DFT results

1. monoclinic ordered ZrGe₀.₅Si₀.₅O₄ (space group #12): r2SCAN average Zr-site bond length (6 nearest neighbors) 2.080 angstrom
2. monoclinic ZrGeSi₂O₈ (space group #12): PBEsol average Zr-site bond length (6 nearest neighbors) 2.055 angstrom
3. HfZr4N5 (space group C2/m): PBEsol average Zr-site bond length (6 nearest neighbors) 2.280 angstrom
4. ZrSSe (space group Cm): rVV10 average Zr-site bond length (6 nearest neighbors) 2.656 angstrom
5. monoclinic Zr₃GeO₈ (space group #10): PBE average Zr-site bond length (6 nearest neighbors) 2.107 angstrom
6. Sr2ZrRuO6 (space group C2/m): PBEsol average Zr-site bond length (6 nearest neighbors) 2.065 angstrom
7. ZrMo3N4 (space group P2/m): PBE average Zr-site bond length (6 nearest neighbors) 2.261 angstrom
8. monoclinic barium lead zirconium oxide BaPbZr₂O₆ (space group #6): PBEsol average Zr-site bond length (6 nearest neighbors) 2.099 angstrom
9. monoclinic ordered Hf₀.₂₅Zr₀.₇₅O₂ (space group #12): r2SCAN average Zr-site bond length (6 nearest neighbors) 2.107 angstrom
10. monoclinic ordered Hf₀.₅Zr₀.₅N (space group #12): r2SCAN average Zr-site bond length (6 nearest neighbors) 2.301 angstrom
11. ZrNb5N6 (space group P-6m2): PBEsol (remark: doubtful) average Zr-site bond length (6 nearest neighbors) 2.250 angstrom
12. monoclinic Hf₂Zr₄C₃N₃ (space group #8): r2SCAN average Zr-site bond length (6 nearest neighbors) 2.326 angstrom
13. Mg4ZrSiO8 (space group C2/m): PBE average Zr-site bond length (6 nearest neighbors) 2.095 angstrom